Simulation summary

Compound; Case; Functional; Remark; Shortest Ir–Si bond length between adsorbate and surface [angstrom]; Minimum Ir(ads)-Ir(surf) bond distance [angstrom]; Shortest C–Si bond length between adsorbate and surface [angstrom]; Maximum C-H bond length within the adsorbate [angstrom]; Maximum Ir-C bond length within the adsorbate [angstrom]; Longest carbon-carbon bond length in the adsorbate [angstrom]
Ir(CH2CHCH2) adsorbed on Si-terminated IrSi(011) (axes b < a < c) precovered with 15.3 Si per nm²; 1.57 nm² cell; rev-vdW-DF2; "the surface itself rearranges; an adsorbed state may be short-lived; the layer is metastable"; 2.42; 2.93; 1.92; 1.10; 2.40; 1.50